First-principles data

PBEsol predicts that Cd5Zn5S2Te8 (P1) has a calculated width of the largest electronic gap close to E<sub>F</sub> of 0.259 eV and a calculated HOMO-LUMO gap of 0.259 eV.
LDA gives the V<sub>Si</sub><sup>0</sup> defect in orthorhombic MgSiN<sub>2</sub> (32-site supercell) a total spin magnetic moment of the cell of 3.999 μB and a largest local spin magnetic moment μ<sub>spin</sub> of 0.797 μB.
PET-OMAD-S+D3(BJ) (machine-learned potential) gives a neutral Li interstitial in WS2 (P63/mmc) (24-atom cell, W-rich) a formation enthalpy of -1.25 eV.
PBE predicts that a (110)-oriented slab of CsI (t ≈ 10 Å, outermost Cs atoms replaced with Rb) has a VBM depth below vacuum of 5.06 eV.
PBEsol gives PtBaSi<sub>3</sub> (100) (I4mm, #107) (film 8.8 angstroms in thickness) a γ<sub>surf</sub> of 0.99 J/m^2.
PBE predicts that NbNO (I4<sub>1</sub>md, #109) has an E<sub>form</sub> of -1.73 eV/atom.
PBEsol predicts that the Mg<sub>i</sub><sup>0</sup> defect in MgCaC<sub>4</sub> (Cm, #8) (24-atom host supercell, chemical potentials taken from the elemental phases) (remark: doubtful: it includes the strain energy of another functional's geometry) has a formation enthalpy of 1.08 eV.
revPBE gives the V<sub>O</sub><sup>0</sup> defect in MoIn<sub>2</sub>O<sub>6</sub> (P-31m, #162) (27-atom host supercell, chemical potentials taken from the elemental phases) (remark: doubtful: it includes the strain energy of another functional's geometry) a formation enthalpy of 2.28 eV.
MACE-MPA-0 (machine-learned potential) predicts that ZnCd<sub>2</sub>Mg<sub>3</sub>O<sub>6</sub> (C2/m, #12) has an E<sub>form</sub> of -1.99 eV/atom.
PBEsol predicts that D03 GaFe<sub>3</sub> (110) (Fm-3m, #225) (film 4.0 angstroms in thickness) has a magnetic moment per atom of 1.82 μ_B/atom.
r2SCAN predicts that the Se<sub>Sn</sub><sup>0</sup> defect (next to 6 S) in Sn<sub>3</sub>TiS<sub>7</sub>Se (Cm, #8) (24-atom host supercell, chemical potentials taken from the elemental phases) has a formation enthalpy of 2.37 eV.
PET-OMAD-S (machine-learned potential) predicts that the V<sub>Ti</sub><sup>0</sup> defect in NbTiSi<sub>4</sub> (Amm2, #38) (30-atom host supercell, chemical potentials taken from the elemental phases) has a formation enthalpy of 2.65 eV.